Simulation summary

zinc-blende InAs [F-43m], Ni on In's site, neutral, 3 unpaired electrons by r²SCAN => distance of the nickel atom from its nominal lattice position 0.03 Å